Computed values

Crystal, Space group, Theory, Result
C13H11ClO3, P21, r²SCAN+rVV10 shifted to the HSE06 gap, n(0) 1.84; clamped-ion dielectric permittivity ε(∞) 3.40; refractive index at a wavelength of 589 nm 1.95; long-wavelength birefringence 0.117; double refraction for 589 nm light 0.214; V-number 8.0
LiMnVO4, "Cmcm, No. 63", r²SCAN+U shifted to the HSE06 gap, n(0) 2.09; clamped-ion dielectric permittivity ε(∞) 4.37; refractive index at a wavelength of 589 nm 2.18; long-wavelength birefringence 0.073; double refraction for 589 nm light 0.098; V-number 16
CsRbGeCl4, I4mm, r²SCAN+rVV10 shifted to the HSE06 gap, n(0) 1.98; clamped-ion dielectric permittivity ε(∞) 3.94; refractive index at a wavelength of 589 nm 2.39; long-wavelength birefringence 0.227; double refraction for 589 nm light 0.723; direct-transition absorption onset at α = 1 × 10⁴ cm⁻¹ 2.15 eV
Dy2Ti2O5Se2, "I4/mmm, No. 139", r²SCAN shifted to the HSE06 gap, n(0) 2.52; clamped-ion dielectric permittivity ε(∞) 6.35; refractive index at a wavelength of 589 nm 2.81; long-wavelength birefringence 0.120; double refraction for 589 nm light 0.331; direct-transition absorption onset at α = 1 × 10⁴ cm⁻¹ 2.05 eV
Na2DyPuO6, "R3, No. 146", r²SCAN shifted to the HSE06 gap, n(0) 2.13; clamped-ion dielectric permittivity ε(∞) 4.55; refractive index at a wavelength of 589 nm 2.26; long-wavelength birefringence 0.000; double refraction for 589 nm light 0.002; V-number 11
CsAgCoCl4, "P2_1/m, No. 11", r²SCAN+U+rVV10 shifted to the HSE06 gap, n(0) 1.77; clamped-ion dielectric permittivity ε(∞) 3.13; refractive index at a wavelength of 589 nm 1.80; long-wavelength birefringence 0.044; double refraction for 589 nm light 0.048; V-number 34
Cs4KAg3F12, "I4/mmm, No. 139", r²SCAN shifted to the HSE06 gap, n(0) 2.07; clamped-ion dielectric permittivity ε(∞) 4.27; refractive index at a wavelength of 589 nm 3.37; long-wavelength birefringence 0.133; double refraction for 589 nm light 0.034; direct-transition absorption onset at α = 1 × 10⁴ cm⁻¹ 1.87 eV
Bi6ZrO8(PO4)2, "C2, No. 5", r²SCAN shifted to the HSE06 gap, n(0) 2.13; clamped-ion dielectric permittivity ε(∞) 4.55; refractive index at a wavelength of 589 nm 2.19; long-wavelength birefringence 0.075; double refraction for 589 nm light 0.083; V-number 27
Cu2Cd3Cl8, "C2/m, No. 12", r²SCAN+rVV10 shifted to the HSE06 gap, n(0) 1.89; clamped-ion dielectric permittivity ε(∞) 3.59; refractive index at a wavelength of 589 nm 1.94; long-wavelength birefringence 0.047; double refraction for 589 nm light 0.051; V-number 28
MoSAt, "F-43m, No. 216", r²SCAN+rVV10 shifted to the HSE06 gap, n(0) 3.17; clamped-ion dielectric permittivity ε(∞) 10.1; refractive index at a wavelength of 589 nm 3.80; direct-transition absorption onset at α = 1 × 10⁴ cm⁻¹ 1.89 eV; theoretical absorption edge offset above Eg 0.66 eV; direct-transition absorption onset at α = 10 × 10⁴ cm⁻¹ 2.45 eV
Pd4Te3Br4, "P-1, No. 2", r²SCAN+rVV10 shifted to the HSE06 gap, n(0) 3.20; clamped-ion dielectric permittivity ε(∞) 10.3; refractive index at a wavelength of 589 nm 3.78; long-wavelength birefringence 0.304; double refraction for 589 nm light 0.279; direct-transition absorption onset at α = 1 × 10⁴ cm⁻¹ 1.54 eV
K2VCl6, "Pnnm, No. 58", r²SCAN+U+rVV10 shifted to the HSE06 gap, n(0) 1.92; clamped-ion dielectric permittivity ε(∞) 3.68; refractive index at a wavelength of 589 nm 2.04; long-wavelength birefringence 0.083; double refraction for 589 nm light 0.123; direct-transition absorption onset at α = 1 × 10⁴ cm⁻¹ 2.71 eV